DFT results

r2SCAN+D3(BJ) gives the (110) facet of MgW4Ir5 [P4/mmm] (3.9 Å film) a calculated band gap of 0.00 eV.

DFT-r2SCAN gives the (010) facet of CuGa2AsSe2 [Cmc2_1] (3.4 Å film) a calculated band gap of 1.74 eV.

DFT-r2SCAN gives BaAuGe [P213] a lattice constant a of 6.939 Å.

DFT-PBEsol predicts that MgPtPdAl [F-43m] has a density of states within about 0.2 eV of the Fermi level of 0.380 states/eV per atom, a mean Fermi velocity of 8.664 10⁵ m/s, a shear modulus (Hill average) of 34.73 GPa, a Young's modulus (Hill average) of 96.87 GPa, an elastic constant C11 of 164.1 GPa and an elastic constant C12 of 148.3 GPa.

PBEsol+DMFT gives the (110) surface of RhCo2Ni [P4mm] (5.4 Å film) a largest lasting moment of a d shell in the paramagnet of 1.583 μB, a largest instantaneous moment of a d shell of 1.879 μB and a mass enhancement of the quasiparticles of 4.072.

BEEF-vdW gives Co on the Ni site (Co_Ni) in ordered Hf0.5Ti0.5Ni2 [F-43m] (1 in 16) a density of states within about 0.4 eV of the Fermi level of 1.211 states/eV per atom.

DFT-r2SCAN predicts that Sb substituting for Cr in CrMnPd6 [P4/mmm] (1 in 4) has a density of states within about 0.4 eV of the Fermi level of 0.965 states/eV per atom, a spin polarisation near the Fermi level of 17.68 %, a net spin moment of the cell of 29.78 μB and a largest spin moment on one atom of 4.320 μB.

DFT-HSE06 predicts that Sc4C3 [I-43d] has a calculated band gap of 1.04 eV.

MACE-MPA-0 (machine-learned potential) predicts that CsNa2TaS4 [I-42m] has a bulk modulus of 21 GPa.

DFT-r2SCAN predicts that CaMgYZn [P4mm] has a lattice constant a of 3.621 Å, a lattice constant c of 8.053 Å, a density of 3.439 g/cm³, a mean distance to the nearest neighbour of 3.162 Å and a shortest distance between two atoms of 3.046 Å.

DFT-PBEsol gives MoNiCu [P-6m2] a lowest optical phonon at the zone centre (negative if imaginary) of 111.4 cm⁻¹.

DFT-HSE06 gives the (100) surface of Pb4AsI5 [C2/m] (9.6 Å film) a calculated smallest direct gap of 1.405 eV.

HISS gives the (100) facet of silver thioarsenate (Ag3AsS4) [Pmn2_1] (7.7 Å film) an electron affinity of 3.67 eV.

DFT-r2SCAN predicts that a neutral Si vacancy in V4C2Si [Cmcm] (42-atom cell, from the pure elements) has a defect formation energy of 1.99 eV.

rev-vdW-DF2 predicts that a film with its surfaces parallel to the (110) planes of Sc5NiAg4 (about 9 Å thick (on the ordered crystal's own axes)) has a density of states within about 0.2 eV of the Fermi level of 0.986 states/eV per atom.

DFT-r2SCAN predicts that LuCo2Ge2 [I4/mmm] has a calculated band gap of 0.00 eV.

DFT (LDA) gives the (100) facet of Ag4Cu3 [I4mm] (4.2 Å film) a density of states within about 0.2 eV of the Fermi level of 0.269 states/eV per atom.

GW (G0W0@r2SCAN) gives Sn on the Ge site (Sn_Ge) in Ba2GeP2 [P2_1/c] (1 in 8) a calculated widest gap near the Fermi level of 1.111 eV and a calculated gap between filled and empty levels of 1.111 eV.

DFT (LDA) gives the (001) facet of NaCl-type americium phosphide (11.2 Å film) a surface energy of 1.04 J/m².

SevenNet-0 (machine-learned potential) predicts that a neutral Ti monovacancy (V_Ti) in Hf5TiN6 [P-6m2] (48-atom cell, from the pure elements) has a defect formation energy of 4.13 eV.

PBEsol+SOC predicts that the (100) facet of TbNiSb2 [P4/nmm] (4.3 Å film) has a density of states within about 0.2 eV of the Fermi level of 2.376 states/eV per atom, a largest spin moment on one atom of 5.587 μB and a largest orbital moment on one atom, in size of 1.778 μB.

DFT-HSE06 predicts that the (11-20) facet of FrScSe2 [P6_3/mmc] (4.0 Å film) has a mean distance to the nearest neighbour of 2.882 Å, a distance between the film's outermost nuclei of 3.085 Å and a shortest distance between two atoms of 2.588 Å.

DFT-HSE06 predicts that a neutral Mo-on-Mg antisite (Mo_Mg) in MgZr2Mo [P4/mmm] (32-atom cell, from the pure elements) (remark: doubtful: it includes the strain energy of another functional's geometry) has a defect formation energy of 1.01 eV.

DFT-PBEsol predicts that La3PdPtGe4 [Cm] has a volume of 22.4 Å³ per atom.